crystal & space group & case & method & average volume per atom [A^3/atom] \\
\hline
Hf-Zr compound HfZr & #187 & +2% biaxial strain in the (0001) plane & revPBE & 24.0 \\